{"formula": "hydroxylated wurtzite ZnO(0001) with a bridging OH density of 5.6 × 10¹⁴ cm⁻²", "case": "surface O atom (bonded to H and Zn, and to Zn of the adsorbate; accepting an H bond from O; 0.6 Å above the adsorbate-free surface's top heavy atom) beside the adsorbed product of the step O-ZnEt* + O3 → O-Zn(CH2CH2-OOOH)* (earlier: ZnEt2 binds at O-H and loses Et as C2H6), adsorbate coverage of 0.92 per nm²", "xc": "r2SCAN ΔSCF on r2SCAN+rVV10 geometries", "remark": "its lab check passed, but had no case like this; the slab has an unscreened polarization field; the product may have lower forms", "final-state relaxation term in BE(O 1s) − BE(substrate O 1s) [eV]": 1.08}